Simulation summary

Mg2InGa in P4/mmm, neutral Ga vacancy, 32-atom cell, from the pure elements | DFT-PBEsol | formation energy: 0.7 eV
Ca2Ir4ZnGe3 in P-4m2, neutral V_Ir center (site 3 of 3), 30-site supercell, all Δμ = 0 relative to the elemental phases | DFT-PBEsol | formation energy: 0.8 eV
ZrPd14Bi in P4/mmm, neutral V_Pd center (site 2 of 5), 32-atom supercell | DFT-PBEsol | density of states within about 0.4 eV of the Fermi level: 0.995 states/eV per atom
AlB2PAs2 in Imm2 | DFT-r2SCAN | lattice constant a: 3.519 Å | lattice constant b: 10.56 Å | lattice constant c: 5.098 Å